1. tetragonal Cu₅SnAs (P4/mmm), Pb incorporated on the As sublattice, 1 in every 4 substituted: LDA density of states within about 0.4 eV of the Fermi energy 0.297 states/eV per atom